## AlN (aluminium nitride) (P6₃mc, no. 186), ordered alloy formed by replacing 1 out of every 8 Al atoms with Sc, wurtzite, charge-neutral Al₇ScN₈ supercell, space group P3m1, (101̄0)[1̄21̄0] shear, other stress components relaxed
GGA-PBEsol results
true shear stress τ at γ = 1.4%: 1.38 GPa
true shear stress τ at γ = 3.5%: 3.39 GPa
true shear stress τ at γ = 7%: 6.45 GPa
true shear stress τ at γ = 10.5%: 8.94 GPa
true shear stress τ at γ = 14%: 10.7 GPa
true shear stress τ at γ = 17.5%: 11.6 GPa

## Rh (Fm-3m), in shear on (111) along [1-10], other stresses relaxed
GGA-PBEsol results
true shear stress τ at γ = 15.3%: 15.6 GPa
true shear stress τ at γ = 17.5%: 15.3 GPa
true shear stress τ at γ = 21%: 12.6 GPa

## Al3Sc (Pm-3m), L12 structure, in shear on (111) along [11-2], other stresses relaxed
RPBE results
true shear stress τ at γ = 17.5%: 5.76 GPa
true shear stress τ at γ = 21%: 5.93 GPa
true shear stress τ at γ = 22.8%: 5.82 GPa
true shear stress τ at γ = 24.5%: 5.43 GPa

## Pd (Fm-3m), in shear on (111) along [1-10], other stresses relaxed
RPBE results
true shear stress τ at γ = 17.5%: 2.00 GPa
true shear stress τ at γ = 18.4%: 1.96 GPa
true shear stress τ at γ = 19.2%: 1.89 GPa
true shear stress τ at γ = 21%: 1.69 GPa

## tetragonal MoSi₂ (moly disilicide) (I4/mmm, no. 139), C11b crystal, shear plane (001), shear direction [100], cell otherwise free to relax
r²SCAN results
true shear stress τ at γ = 21%: 36.3 GPa
true shear stress τ at γ = 23.2%: 37.0 GPa
true shear stress τ at γ = 23.9%: 37.0 GPa
true shear stress τ at γ = 24.5%: 36.8 GPa
true shear stress τ at γ = 25.4%: 36.1 GPa
true shear stress τ at γ = 26.2%: 34.7 GPa

## cubic Mo (molybdenum) (Im3̄m, no. 229), fully relaxed (123)[1̄1̄1] shear deformation
GGA-PBEsol results
true shear stress τ at γ = 19.2%: 16.2 GPa
true shear stress τ at γ = 21%: 15.7 GPa

## rhombohedral LiTaO₃ (lithium metatantalate) (R3c, no. 161), LiNbO₃ prototype, fully relaxed shear in the (011̄2)[01̄11] slip system
GGA-PBEsol results
true shear stress τ at γ = 19.2%: 13.1 GPa
true shear stress τ at γ = 21%: 8.92 GPa

## cubic CaF₂ (calcium difluoride) (Fm3̄m, no. 225), CaF2-type, under pure shear stress on (001) along [100]
r²SCAN results
true shear stress τ at γ = 1.4%: 0.49 GPa
true shear stress τ at γ = 3.5%: 1.23 GPa
true shear stress τ at γ = 7%: 2.46 GPa
true shear stress τ at γ = 10.5%: 3.70 GPa
true shear stress τ at γ = 14%: 4.91 GPa
true shear stress τ at γ = 17.5%: 6.12 GPa

## cubic CeO₂ (ceric oxide) (Fm3̄m, no. 225), CaF2-type, under pure shear stress on (001) along [110]
r²SCAN results
remark: past the first instability in r2SCAN
true shear stress τ at γ = 24.5%: 10.3 GPa
true shear stress τ at γ = 28%: 10.8 GPa
true shear stress τ at γ = 29.8%: 10.8 GPa
true shear stress τ at γ = 31.5%: 10.8 GPa
true shear stress τ at γ = 35%: 10.4 GPa

## hexagonal ZrB₂ (zirconium boride) (P6/mmm, no. 191), AlB₂ prototype, fully relaxed shear in the (101̄1)[1̄21̄0] slip system
RPBE results
true shear stress τ at γ = 29.8%: 8.15 GPa
true shear stress τ at γ = 31.5%: 5.39 GPa

## Si (Fd-3m), ordered alloy with Ga on 1 of 16 Si sites, neutral Si15Ga cell of symmetry F-43m, in shear on (111) along [11-2], other stresses relaxed
RPBE results
true shear stress τ at γ = 1.4%: 0.52 GPa
true shear stress τ at γ = 3.5%: 1.30 GPa
true shear stress τ at γ = 7%: 2.63 GPa
true shear stress τ at γ = 10.5%: 3.91 GPa
true shear stress τ at γ = 14%: 5.07 GPa
true shear stress τ at γ = 17.5%: 5.98 GPa

## trigonal La₂O₃ (lanthanum sesquioxide) (P3̄m1, no. 164), A-type structure, in shear on (10-11) along [-12-10], other stresses relaxed
RPBE results
remark: the indices depend on the axes' setting, which may be turned 180° about c from the usual one
true shear stress τ at γ = 21%: 2.56 GPa
true shear stress τ at γ = 24.5%: 2.99 GPa
true shear stress τ at γ = 28%: 3.37 GPa
true shear stress τ at γ = 31.5%: 3.67 GPa
true shear stress τ at γ = 35%: 3.84 GPa
true shear stress τ at γ = 37%: 3.87 GPa

## cubic PtAl₂ (platinum dialuminide) (Fm3̄m, no. 225), CaF2-type, under pure shear stress on (001) along [100]
GGA-PBEsol results
true shear stress τ at γ = 1.4%: 0.68 GPa
true shear stress τ at γ = 3.5%: 1.62 GPa
true shear stress τ at γ = 7%: 2.61 GPa
true shear stress τ at γ = 8.8%: 3.02 GPa

## hexagonal Si₃N₄ (trisilicon tetranitride) (P6₃/m, no. 176), β-Si₃N₄ type, pure shear stress on the (112̄0) plane in the [0001] direction
r²SCAN results
true shear stress τ at γ = 1.4%: 1.54 GPa
true shear stress τ at γ = 3.5%: 3.84 GPa
true shear stress τ at γ = 7%: 7.58 GPa
true shear stress τ at γ = 10.5%: 11.1 GPa
true shear stress τ at γ = 14%: 14.5 GPa
true shear stress τ at γ = 17.5%: 17.6 GPa

## CoSi2 (Fm-3m), fluorite-type structure, in shear on (001) along [110], other stresses relaxed
RPBE results
true shear stress τ at γ = 1.4%: 1.21 GPa
true shear stress τ at γ = 3.5%: 2.99 GPa
true shear stress τ at γ = 7%: 5.69 GPa
true shear stress τ at γ = 10.5%: 7.51 GPa

## SiC (P63mc), 4H polytype, in shear on (10-10) along [-12-10], other stresses relaxed
r²SCAN results
true shear stress τ at γ = 21%: 35.2 GPa
true shear stress τ at γ = 24.5%: 37.7 GPa
true shear stress τ at γ = 28%: 38.9 GPa
true shear stress τ at γ = 31.5%: 38.6 GPa
true shear stress τ at γ = 35%: 37.2 GPa